Computed values

## Ag2La3SrZn2 (space group Cm)
vdW-DF2 results
remark: doubtful: it includes the strain energy of another functional's geometry
ΔE_mix vs. Amm2 Sr2AgZn and Amm2 La2AgZn: 7.326 meV atom⁻¹

## InGa6P7 (space group R3m), Pb substituting for Ga (site 1 of 6), 1 in 18
r2SCAN+rVV10 results
calculated widest gap in the density of states around EF: 0.722 eV
calculated E_LUMO − E_HOMO: 0.000 eV